compound; symmetry; theory; remark; energy of mixing from VMoS4 and TiMoS4 in the C2/m structure [meV/atom]
TiVMo2S8; P-1, No. 2; PET-OMat-S (machine-learned potential); doubtful: it includes the strain energy of another functional's geometry; 5.626